Computed values

crystal, case, theory, remark, hafnium 4f7/2 ionisation energy referred to the adsorbate-free surface's vacuum level after calibration against a single measured line [eV]
monoclinic HfO2(-111) hydroxylated to 2.3 bridged and 2.3 terminal OH groups/nm², "Hf atom (in C2H7HfO3; bonded to 3 O, and to 2 O of the surface) of the adsorbed product of the step O-Hf(OMe)3* + H2O → O-Hf(OH)(OMe)2* + MeOH (earlier: Hf(OMe)4 monomer binds at O-H and loses OMe as MeOH), coverage 0.76 per nm²", HSE06 ΔSCF on r2SCAN+rVV10 geometries, "its lab check passed, but had no case like this; its calibration, in a metal, may not carry over; the product may have lower forms; less sure for a transition metal in a compound", 21.47